First-principles data

[DFT-PBEsol] orthorhombic La₃Cu (Imm2), V_Cu⁰, supercell of 36 atoms, under lanthanum-rich conditions: E_f = 0.53 eV
[r²SCAN+SOC] tetragonal Ti₂Pd₂Au₂InAl (P4̄m2), V_Al⁰, 32-atom host supercell, chemical potentials taken from the elemental phases: E_f = 2.24 eV
[DFT-r2SCAN] Mg2CdZnSe4 (P3m1), neutral Cd vacancy, 32-atom cell, from the pure elements: E_f = 3.81 eV
[DFT-HSE06] orthorhombic Pb₃SnSSe₃ (Pmm2), V_Se⁰ (site 3 of 3), 32-atom host supercell, chemical potentials taken from the elemental phases (remark: doubtful): E_f = 1.96 eV
[MACE-MPA-0 (machine-learned potential)] rhombohedral Zr₃N₂ (R3̄c), V_N⁰, supercell of 30 atoms, under zirconium-rich conditions: E_f = -0.06 eV
[DFT-r2SCAN] orthorhombic Ta₆RhPt₅ (Immm), V_Ta⁰ (next to 7 Pt, 1 Rh and 4 Ta), 36-atom host supercell, chemical potentials taken from the elemental phases: E_f = 2.39 eV
[SCAN+rVV10] rhombohedral MgYAu₄Al₂ (R3̄m), V_Au⁰ (14-fold site), 32-atom host supercell, chemical potentials taken from the elemental phases (remark: doubtful: it includes the strain energy of another functional's geometry): E_f = 1.11 eV
[DFT-HSE06] trigonal Sc₃RuGa₂Al₃ (P31m), V_Al⁰, 27-atom host supercell, chemical potentials taken from the elemental phases (remark: doubtful: it includes the strain energy of another functional's geometry): E_f = 2.88 eV
[DFT-HSE06] orthorhombic Fe₂PdAl₂B₂ (Cmmm), V_B⁰, 35-atom host supercell, chemical potentials taken from the elemental phases (remark: doubtful: it includes the strain energy of another functional's geometry): E_f = 0.93 eV
[MACE-MPA-0 (machine-learned potential)] monoclinic Sr₂H₃B₅O₁₁ (C2), V_H⁰ (2-fold site), 42-atom host supercell, chemical potentials taken from the elemental phases: E_f = 2.71 eV
[AM05] tetragonal CeCr₂CSi₂ (P4/mmm), Cᵢ⁰, 24-atom host supercell, chemical potentials taken from the elemental phases (remark: doubtful: it includes the strain energy of another functional's geometry): E_f = 2.73 eV
[DFT-r2SCAN] tetragonal MnGaAl (P4₂/mmc), Hᵢ⁰, 24-atom host supercell, chemical potentials taken from the elemental phases: E_f = 0.36 eV
[DFT-PBEsol] tetragonal La₂CoCuC (P4/mmm), V_Co⁰, 30-atom host supercell, chemical potentials taken from the elemental phases: E_f = 3.22 eV
[DFT-PBEsol] orthorhombic copper molybdate (Cmcm), Oᵢ⁰, 36-atom host supercell, chemical potentials taken from the elemental phases: E_f = 1.20 eV
[DFT-HSE06] KBaTa2O6 (Fm-3m), neutral K interstitial, 30-atom cell, from the pure elements (remark: doubtful: it includes the strain energy of another functional's geometry): E_f = 6.50 eV
[DFT-r2SCAN] tetragonal HfCo₄Al₃ (P4/mmm), Co_Hf⁰, 32-atom host supercell, chemical potentials taken from the elemental phases (remark: doubtful): E_f = 1.27 eV
[rev-vdW-DF2] VW4CN4 (P3m1), neutral W vacancy (site 4 of 4), 40-atom cell, from the pure elements (remark: doubtful: it includes the strain energy of another functional's geometry): E_f = -0.86 eV
[rev-vdW-DF2] monoclinic Ba₂CoSi₂O₇ (C2/c), V_Ba⁰, 24-atom host supercell, chemical potentials taken from the elemental phases (remark: doubtful: it includes the strain energy of another functional's geometry): E_f = 7.28 eV
[DFT-r2SCAN] orthorhombic Ta₃NbW₂Ru₂ (Pmm2), V_Ta⁰ (site 2 of 3), 32-atom host supercell, chemical potentials taken from the elemental phases: E_f = 4.29 eV
[DFT (LDA)] rhombohedral Sc₂PBi (R3m), Biᵢ⁰, 28-atom host supercell, chemical potentials taken from the elemental phases (remark: doubtful: it includes the strain energy of another functional's geometry): E_f = 0.12 eV
[MACE-MPA-0 (machine-learned potential)] tetragonal Cr₃MnGa₂ (P4mm), Ga_Mn⁰, 24-atom host supercell, chemical potentials taken from the elemental phases: E_f = 1.24 eV
[r²SCAN+rVV10] RbFeS2O8 (P-3), neutral O vacancy (4-fold site), 36-atom cell, from the pure elements (remark: not the ground state): E_f = 2.76 eV
[DFT-HSE06] RbCd4P2As (R-3m), neutral H interstitial, 32-atom cell, from the pure elements (remark: doubtful: it includes the strain energy of another functional's geometry): E_f = 0.99 eV
[DFT-r2SCAN] monoclinic Rb₂CaZn₂S₄ (C2/m), Rbᵢ⁰, 36-atom host supercell, chemical potentials taken from the elemental phases (remark: doubtful): E_f = 2.43 eV